Simulation summary

When gaseous Rh(C2H4)⁺ (triplet, cation of: (ethylene)rhodium) is calculated with ωB97X-D3(BJ), the q_Hirshfeld(Rh) is 0.76 e, the total Hirshfeld charge of the C2H4 fragment is 0.24 e, the spin population (Hirshfeld) of the rhodium atom is 1.92 and the Hirshfeld spin population on the ethylene ligand is 0.07.

When gaseous Rh(allyl)2⁻ (singlet, anion of: bis(allyl)rhodium) is calculated with ωB97X-D3(BJ), the q_Hirshfeld(Rh) is 0.13 e and the Hirshfeld charge on each allyl ligand is -0.56 e.

When gaseous RhH(CO)2 (name: dicarbonylhydridorhodium) is calculated with ωB97X-D3(BJ), the q_Hirshfeld(Rh) is 0.12 e, the q_Hirshfeld(H) is -0.04 e and the Hirshfeld fragment charge of each CO ligand is -0.04 e.

We ran ωB97X-D3(BJ) on gaseous Rh(Me-amd)⁻ (quartet, anion of: (N,N'-dimethylacetamidinato)rhodium) (remark: a ground state's spin is unsure) and found that its q_Hirshfeld(Rh) is -0.42 e, its Hirshfeld charge on the N,N'-dimethylacetamidinato ligand is -0.58 e, its spin population (Hirshfeld) of the rhodium atom is 2.82 and its Hirshfeld spin population on the N,N'-dimethylacetamidinato ligand is 0.18.

We ran ωB97X-D3(BJ) on gaseous RhF5⁻ (doublet, anion of: rhodium pentafluoride) and found that its q_Hirshfeld(Rh) is 0.73 e, its lowest F Hirshfeld atomic charge is -0.36 e, its highest Hirshfeld charge on any F atom is -0.29 e, its spin population (Hirshfeld) of the rhodium atom is 0.76, its minimum F atomic spin population (Hirshfeld) is -0.03 and its highest fluorine atomic spin population (Hirshfeld) is 0.07.

We ran ωB97X-D3(BJ) on gaseous RhCl4 (name: rhodium tetrachloride) and found that its q_Hirshfeld(Rh) is 0.53 e, its lowest Cl Hirshfeld atomic charge is -0.17 e, its highest Hirshfeld charge on any Cl atom is -0.10 e, its spin population (Hirshfeld) of the rhodium atom is 0.60, its minimum Cl atomic spin population (Hirshfeld) is 0.04 and its highest chlorine atomic spin population (Hirshfeld) is 0.16.

We ran ωB97X-D3(BJ) on gaseous Rh(CO)(CNMe)⁻ (singlet, anion of: carbonyl(methyl isocyanide)rhodium) and found that its q_Hirshfeld(Rh) is -0.16 e, its Hirshfeld charge of the carbonyl ligand is -0.41 e and its Hirshfeld charge on the methyl isocyanide ligand is -0.44 e.

When gaseous RhCl2Br (name: bromodichlororhodium) is calculated with ωB97X-D3(BJ) (remark: a ground state's spin is unsure), the q_Hirshfeld(Rh) is 0.44 e, the Hirshfeld atomic charge of each Cl is -0.16 e and the q_Hirshfeld(Br) is -0.12 e.

We ran ωB97X-D3(BJ) on gaseous RhF(CO)2⁺ (doublet, cation of: dicarbonylfluororhodium) and found that its q_Hirshfeld(Rh) is 0.79 e, its q_Hirshfeld(F) is -0.26 e, its lowest carbonyl ligand Hirshfeld charge q(CO) is 0.20 e, its highest net charge on an individual carbonyl ligand from Hirshfeld population analysis is 0.27 e, its spin population (Hirshfeld) of the rhodium atom is 0.95 and its spin population (Hirshfeld) of the fluorine atom is 0.02.

We ran ωB97X-D3(BJ) on gaseous Rh(SiH3) (name: (silyl)rhodium) and found that its q_Hirshfeld(Rh) is 0.20 e, its Hirshfeld charge of the silyl group is -0.20 e, its spin population (Hirshfeld) of the rhodium atom is 1.89 and its integrated Hirshfeld spin density on the silyl group is 0.11.

When gaseous Rh(C5Me5)(CO)2⁻ (doublet, anion of: dicarbonyl(pentamethylcyclopentadienyl)rhodium) is calculated with ωB97X-D3(BJ), the q_Hirshfeld(Rh) is 0.19 e, the Hirshfeld charge on the pentamethylcyclopentadienyl ligand is -0.59 e, the lowest carbonyl ligand Hirshfeld charge q(CO) is -0.31 e, the highest net charge on an individual carbonyl ligand from Hirshfeld population analysis is -0.29 e, the spin population (Hirshfeld) of the rhodium atom is 0.41 and the Hirshfeld spin population on the pentamethylcyclopentadienyl ligand is 0.25.

When gaseous RhF2⁺ (triplet, cation of: rhodium difluoride) is calculated with ωB97X-D3(BJ), the q_Hirshfeld(Rh) is 1.21 e, the Hirshfeld atomic charge of each F is -0.10 e, the spin population (Hirshfeld) of the rhodium atom is 1.39 and the Hirshfeld spin population ρ_spin of each F is 0.30.

We ran ωB97X-D3(BJ) on gaseous Rh(Me-amd)2 (name: bis(N,N'-dimethylacetamidinato)rhodium) and found that its q_Hirshfeld(Rh) is 0.33 e, its Hirshfeld charge on each N,N'-dimethylacetamidinato ligand is -0.16 e, its spin population (Hirshfeld) of the rhodium atom is 0.82 and its Hirshfeld spin population on each N,N'-dimethylacetamidinato ligand is 0.09.

When gaseous RhMeCl (name: chloro(methyl)rhodium) is calculated with ωB97X-D3(BJ), the q_Hirshfeld(Rh) is 0.40 e, the Hirshfeld fragment charge of the CH3 ligand is -0.09 e, the q_Hirshfeld(Cl) is -0.31 e, the spin population (Hirshfeld) of the rhodium atom is 0.98, the integrated Hirshfeld spin density on the methyl group is -0.01 and the spin population (Hirshfeld) of the chlorine atom is 0.02.

We ran ωB97X-D3(BJ) on gaseous Rh(Me-amd)(C2H4)2 (name: (N,N'-dimethylacetamidinato)bis(ethylene)rhodium) and found that its q_Hirshfeld(Rh) is 0.35 e, its Hirshfeld charge on the N,N'-dimethylacetamidinato ligand is -0.16 e and its Hirshfeld charge on each ethylene ligand is -0.09 e.

We ran ωB97X-D3(BJ) on gaseous RhF2Cl (name: chlorodifluororhodium) and found that its q_Hirshfeld(Rh) is 0.65 e, its Hirshfeld atomic charge of each F is -0.25 e, its q_Hirshfeld(Cl) is -0.15 e, its spin population (Hirshfeld) of the rhodium atom is 1.50, its Hirshfeld spin population ρ_spin of each F is 0.20 and its spin population (Hirshfeld) of the chlorine atom is 0.10.

We ran ωB97X-D3(BJ) on gaseous Rh(SiH3)(CO)2⁻ (doublet, anion of: dicarbonyl(silyl)rhodium) and found that its q_Hirshfeld(Rh) is -0.13 e, its Hirshfeld charge of the silyl group is -0.36 e, its Hirshfeld fragment charge of each CO ligand is -0.26 e, its spin population (Hirshfeld) of the rhodium atom is 0.40, its integrated Hirshfeld spin density on the silyl group is 0.10 and its spin population of each coordinated CO from Hirshfeld analysis is 0.25.

When gaseous RhH(CO)2⁺ (doublet, cation of: dicarbonylhydridorhodium) is calculated with ωB97X-D3(BJ), the q_Hirshfeld(Rh) is 0.58 e, the q_Hirshfeld(H) is 0.03 e, the Hirshfeld fragment charge of each CO ligand is 0.20 e, the spin population (Hirshfeld) of the rhodium atom is 0.97, the spin population (Hirshfeld) of the hydrogen atom is 0.00 and the spin population of each coordinated CO from Hirshfeld analysis is 0.01.

We ran ωB97X-D3(BJ) on gaseous Rh(O)H2⁺ (triplet, rearranged, cation of: dihydridooxorhodium) and found that its q_Hirshfeld(Rh) is 0.88 e, its q_Hirshfeld(O) is -0.06 e, its Hirshfeld atomic charge of each H is 0.09 e, its spin population (Hirshfeld) of the rhodium atom is 1.04, its spin population (Hirshfeld) of the oxygen atom is 0.95 and its Hirshfeld spin population ρ_spin of each H is 0.00.

We ran ωB97X-D3(BJ) on gaseous Rh(hfac)(CO)2⁻ (doublet, anion of: dicarbonyl(hexafluoroacetylacetonato)rhodium) and found that its q_Hirshfeld(Rh) is 0.30 e, its Hirshfeld charge on the hexafluoroacetylacetonato ligand is -1.11 e, its Hirshfeld fragment charge of each CO ligand is -0.09 e, its spin population (Hirshfeld) of the rhodium atom is 0.01, its Hirshfeld spin population on the hexafluoroacetylacetonato ligand is 0.99 and its spin population of each coordinated CO from Hirshfeld analysis is 0.00.

When gaseous RhCp(CO)(PMe3)⁻ (doublet, anion of: carbonyl(cyclopentadienyl)(trimethylphosphine)rhodium) is calculated with ωB97X-D3(BJ) (remark: the ion is at best metastable), the q_Hirshfeld(Rh) is 0.07 e, the cyclopentadienyl Hirshfeld charge q(Cp) is -0.64 e, the Hirshfeld charge of the carbonyl ligand is -0.38 e, the Hirshfeld charge on the trimethylphosphine ligand is -0.06 e, the spin population (Hirshfeld) of the rhodium atom is 0.52 and the Cp spin population (Hirshfeld) is 0.18.

When gaseous Rh(MeCp)(CO)⁻ (doublet, anion of: carbonyl(methylcyclopentadienyl)rhodium) is calculated with ωB97X-D3(BJ), the q_Hirshfeld(Rh) is 0.02 e, the q_Hirshfeld(MeCp) is -0.61 e, the Hirshfeld charge of the carbonyl ligand is -0.41 e, the spin population (Hirshfeld) of the rhodium atom is 0.76, the methylcyclopentadienyl Hirshfeld spin population is 0.14 and the Hirshfeld spin density on the CO ligand is 0.11.

When gaseous Rh(NH2)3⁺ (doublet, cation of: triamidorhodium) is calculated with ωB97X-D3(BJ), the q_Hirshfeld(Rh) is 0.82 e, the Hirshfeld charge on each NH2 ligand is 0.06 e, the spin population (Hirshfeld) of the rhodium atom is 0.95 and the Hirshfeld α − β electron population on each amido ligand is 0.02.

We ran ωB97X-D3(BJ) on gaseous Rh(acac)2⁻ (singlet, anion of: bis(acetylacetonato)rhodium) and found that its q_Hirshfeld(Rh) is 0.10 e and its Hirshfeld charge on each acetylacetonato ligand is -0.55 e.